crystal, system, theory, remark, result
Si2H6(a) → SiH3SiH2(a) + H(a) on the Ru(10-15) surface with a preadsorbed silicon density of 5.9 atoms/nm², A = 1.35 nm², RPBE//rev-vdW-DF2, not checked against measurements; an adsorbate has partly split; an adsorbed state may be short-lived; it may split as it lands, reaction energy (each species adsorbed separately) -0.98 eV
dissociation step *SiF3CH3 → *CH3 + *SiF3 on the (111) facet of Pt, -, RPBE//rev-vdW-DF2, not checked against measurements, reaction energy (each species adsorbed separately) -0.41 eV
Ir(chd)(ads) → Ir(cyclo[CH2CHCHCHCHCH])(ads) + H(ads) on Ir(100), "chd: 1,3-cyclohexadiene", optB88-vdW//rev-vdW-DF2, this method puts whole depositions too far uphill, reaction energy (each species adsorbed separately) -0.35 eV
"SiOₓ (amorphous, x = 1.5, cell formula Si44O66)", "reaction Si-Si + H2 → Si-H + H-Si of one molecule with one Si-Si bond, d(Si–Si) = 2.34 Å for a single typical bond, attacked Si: 2 O, 2 Si, leaving Si: 4 Si at 96/97/104° to the bond", r2SCAN on r2SCAN+rVV10 geometries, the same calculation in r2SCAN+rVV10 missed its lab check on reaction energies; the glass is a bond-switching model, "reaction energy (from the free gas and the empty glass, negative if favourable) 0.59 eV"